First-principles data

AuPd$_{2}$ (I4/mmm, No. 139), cadmium substituting for gold, 1 of 9 replaced
functional: HSE06
substitution energy: -1.25 eV

stannite-type silver zinc tin sulfide, selenium substituting for silver, 1 of 10 replaced
functional: PET-OMat-S (machine-learned potential)
substitution energy: 1.69 eV

AlLa$_{2}$SrO (P2/m, No. 10), boron substituting for oxygen, 1 of 6 replaced
functional: SevenNet-l3i5 (machine-learned potential)
substitution energy: 7.04 eV

TiRhPdCu (Pmmm), Zr substituting for Ti, 1 in 8
functional: r²SCAN
substitution energy: -0.22 eV

TiNbCAs (P-6m2), Si substituting for As (next to 6 Ti), 1 in 8
functional: PBEsol
substitution energy: 0.99 eV

PdPtFe$_{5}$Mn (Amm2, No. 38), iridium substituting for platinum, 1 of 4 replaced
functional: PBEsol
substitution energy: 0.30 eV

GaLiSi$_{2}$O$_{6}$ (C2/c, No. 15), germanium substituting for silicon, 1 of 8 replaced
functional: PBEsol
substitution energy: 3.63 eV

Pd$_{3}$IrNb$_{4}$Si$_{4}$ (Pm, No. 6), aluminum substituting for silicon (site 4 of 4), 1 of 8 replaced
functional: optB88-vdW
remark: doubtful: it includes the strain energy of another functional's geometry
substitution energy: 0.27 eV

In$_{7}$P$_{3}$As$_{3}$Sb (Imm2, No. 44), sulfur substituting for phosphorus (site 2 of 3), 1 of 6 replaced
functional: vdW-DF-C09
remark: doubtful: it includes the strain energy of another functional's geometry
substitution energy: -0.34 eV

Cu$_{8}$ZrMg$_{3}$ (P3m1, No. 156), cobalt substituting for copper (site 1 of 4), 1 of 24 replaced
functional: r2SCAN+rVV10
remark: doubtful: it includes the strain energy of another functional's geometry
substitution energy: 0.67 eV

MoNbTa$_{2}$C$_{3}$ (R3m, No. 160), zirconium substituting for tantalum (3-fold site), 1 of 8 replaced
functional: MACE-MPA-0 (machine-learned potential)
substitution energy: -0.35 eV

zirconium germanate (I4$_{1}$/a, No. 88), vanadium substituting for germanium, 1 of 8 replaced
functional: HSE06
remark: doubtful: it includes the strain energy of another functional's geometry
substitution energy: -2.47 eV

Al$_{5}$Nb$_{3}$ (P4/mmm, No. 123), gallium substituting for aluminum (next to 6 Al and 6 Nb), 1 of 20 replaced
functional: HSE06
substitution energy: 0.12 eV

AlAuY (Pnma, No. 62), platinum substituting for gold, 1 of 8 replaced
functional: PET-OMat-S (machine-learned potential)
substitution energy: -0.97 eV

Hf3N2O3 (Cmc21), S substituting for N (3-fold site), 1 in 8
functional: r²SCAN
remark: doubtful
substitution energy: 2.01 eV

BaPdCl4 (Pbcn), Sb substituting for Pd, 1 in 4
functional: r2SCAN+D3(BJ)-ATM
substitution energy: -0.03 eV